Crystal  Symmetry  Theory  Result
Y2CrMoCSi2  Cm  PBEsol  formation energy -0.64 eV/atom
CaTiAs2O8  C2/m  vdW-DF3-opt1  computed smallest direct gap 2.121 eV